According to r2SCAN meta-GGA, ordered ZnAl0.5Ga0.5PO (Pc, monoclinic) has a D_calc of 4.282 g cm⁻³, a nearest-neighbor distance averaged over all atoms of 2.028 Å, a cell parameter a of 5.855 Å, a lattice constant b of 6.992 Å, a c-axis length of 6.089 Å and a β (conventional cell) of 90.02 degrees.
At the r2SCAN meta-GGA level, GeCdZn5Se7 (R3m, rhombohedral) shows a D_calc of 5.135 g cm⁻³, a nearest-neighbor distance averaged over all atoms of 2.500 Å, a cell parameter a of 4.050 Å, a c-axis length of 72.72 Å and an average distance from the Ge site to its 4 nearest neighbors of 2.728 Å.
According to r2SCAN meta-GGA, Sc2ZrPdPt2 (C2/c) has a D_calc of 10.01 g cm⁻³, a nearest-neighbor distance averaged over all atoms of 2.740 Å, a cell parameter a of 5.535 Å, a lattice constant b of 15.11 Å, a c-axis length of 5.537 Å and a β (conventional cell) of 103.7 degrees.
At the r2SCAN meta-GGA level, Ge2CN4 (Aea2, orthorhombic) shows a D_calc of 3.440 g cm⁻³, a nearest-neighbor distance averaged over all atoms of 1.554 Å, a cell parameter a of 5.662 Å, a lattice constant b of 14.28 Å, a c-axis length of 5.094 Å and an average distance from the Ge site to its 4 nearest neighbors of 1.824 Å.
At the r2SCAN meta-GGA level, L10 MnPt (uniaxial strain ε = -0.8% along [001]) shows a D_calc of 14.07 g cm⁻³, a nearest-neighbor distance averaged over all atoms of 2.713 Å, a shortest bond length from Pt to its first coordination sphere of 2.713 Å, a maximum first-shell bond length around platinum of 2.850 Å and a mean transverse normal strain of 0.336 %.
According to r2SCAN meta-GGA, NbY6S12 (R-3, rhombohedral) has a D_calc of 3.764 g cm⁻³, a nearest-neighbor distance averaged over all atoms of 2.591 Å, a cell parameter a of 11.74 Å, a c-axis length of 11.21 Å and an average S-site bond length (first coordination sphere) of 2.694 Å.
At the r2SCAN meta-GGA level, ordered HgS0.2Se0.8 (R3m, rhombohedral) shows a D_calc of 7.779 g cm⁻³, a nearest-neighbor distance averaged over all atoms of 2.643 Å, a cell parameter a of 4.336 Å, a c-axis length of 53.13 Å and an average distance from the Hg site to its 4 nearest neighbors of 2.656 Å.
According to r2SCAN meta-GGA, Hf4CN (I-4m2, tetragonal) has a D_calc of 12.77 g cm⁻³, a nearest-neighbor distance averaged over all atoms of 2.240 Å, a cell parameter a of 4.500 Å, a c-axis length of 9.501 Å and an average distance from the Hf site to its 3 nearest neighbors of 2.249 Å.
At the r2SCAN meta-GGA level, Hf2C (R-3m, rhombohedral) shows a D_calc of 12.50 g cm⁻³, a nearest-neighbor distance averaged over all atoms of 2.266 Å, a cell parameter a of 3.286 Å, a c-axis length of 15.72 Å and an average distance from the Hf site to its 3 nearest neighbors of 2.266 Å.
According to DFT (PBEsol), AlPb3 (Pm-3m) has a D_calc of 9.763 g cm⁻³, a nearest-neighbor distance averaged over all atoms of 3.391 Å, a cell parameter a of 4.796 Å, an avg. distance from Pb to its 12 NNs of 3.391 Å and an avg. distance from Al to its 12 NNs of 3.391 Å.
According to r2SCAN meta-GGA, BaSr7Au4 (P3m1) has a D_calc of 4.917 g cm⁻³, a nearest-neighbor distance averaged over all atoms of 3.125 Å, a cell parameter a of 9.155 Å, a c-axis length of 7.158 Å, an avg. distance from Ba to its 3 NNs of 3.213 Å and an avg. distance from Sr to its 3 NNs of 3.128 Å.
At the r2SCAN meta-GGA level, TiAg3LiSe2S2 (Cmm2, orthorhombic) shows a D_calc of 4.555 g cm⁻³, a nearest-neighbor distance averaged over all atoms of 2.464 Å, a cell parameter a of 8.494 Å, a lattice constant b of 8.547 Å, a c-axis length of 6.030 Å and an avg. distance from Se to its 5 NNs of 2.646 Å.